crystal	space group	method	remark	average DOS within approximately ±0.2 eV of the Fermi level [states/eV per atom]
PtPdTe₃S	P3m1	rVV10	doubtful: the average over energy may be far from the value at the Fermi level itself, and can even change the other way	0.514